Computed values

| Formula | Space group | Case | Method | Remark | A_iso(¹⁷⁷Hf) [MHz] | Axial part (A∥ − A_iso)/2 of the ¹⁷⁷Hf hyperfine tensor [MHz] |
|---|---|---|---|---|---|---|
| monoclinic hafnium(IV) oxide | - | Zr–Nb complex (Zr(Hf)–Nb(Hf)), charge 0, spin 1/2, about C1 symmetry, nucleus: Hf with 7 O at 2.05 to 2.25 Å, 3.45 Å from the atom with the most spin | PBEsol on HSE06 geometries | hardly checked against measurements for such a metal; the isotropic part lacks core polarization | 11.6 | -0.21 |
| HfZrO4 (hafnium zirconate) | Pc, no. 7 | N–C complex (N(O)–C(O)), polar orthorhombic phase, Hf and Zr in alternate (001) planes, charge 0, spin 1/2, on the O site with 2 Hf and 2 Zr at a mean 2.19 Å and the O site with 2 Hf and 2 Zr at a mean 2.19 Å, about C1 symmetry, nucleus: Hf with 6 O at 2.02 to 2.22 Å and 1 N at 2.41 Å, 3.63 Å from the atom with the most spin | PBEsol on HSE06 geometries | the isotropic part lacks core polarization | 37.3 | 2.19 |